Calculated properties

Co4Si (space group I4/m), uniaxial ε_[001] = -1.5%, ε_⊥ = 0 by r2SCAN -> average nearest-neighbor distance 2.437 Å, d_min(Co–first shell) 2.437 Å, maximum first-shell Co–neighbour separation r_max 2.491 Å
MnNi3S4 (space group P-43m), under biaxial strain of -2.25% in the (110) plane, other dimensions fixed by r2SCAN -> average nearest-neighbor distance 2.149 Å, d_min(Mn–first shell) 2.140 Å, maximum first-shell Mn–neighbour separation r_max 2.141 Å
LuGaO3 (space group Imma), at the lattice parameters of LuAlO3 by HSE06 -> average nearest-neighbor distance 1.950 Å, avg. NN distance at the Ga site (6 neighbors) 1.910 Å
L12 PtNi3 (space group Pm-3m), under biaxial strain of +1.5% in the (001) plane, other dimensions fixed by r2SCAN -> average nearest-neighbor distance 2.581 Å, d_min(Pt–first shell) 2.581 Å, maximum first-shell Pt–neighbour separation r_max 2.600 Å
TiTaInC (space group P63mc), on the lattice of TiVInC by r2SCAN -> average nearest-neighbor distance 2.297 Å, avg. NN distance at the Ta site (3 neighbors) 2.159 Å
Hf2NbRh6Zn3 (space group Immm), uniaxial ε_[010] = -2.25%, ε_⊥ = 0 by r2SCAN -> average nearest-neighbor distance 2.648 Å, d_min(Rh–first shell) 2.632 Å, maximum first-shell Rh–neighbour separation r_max 3.150 Å
Ta2V3Mn (space group R-3m), at the lattice parameters of Zr2V3Mn by r2SCAN -> average nearest-neighbor distance 2.616 Å, avg. NN distance at the Ta site (16 neighbors) 3.043 Å
SrLa2Hg3 (space group P4/mmm), +1.5% shear deformation between [100] and [001] by r2SCAN -> average nearest-neighbor distance 3.359 Å, d_min(La–first shell) 3.333 Å, maximum first-shell La–neighbour separation r_max 3.389 Å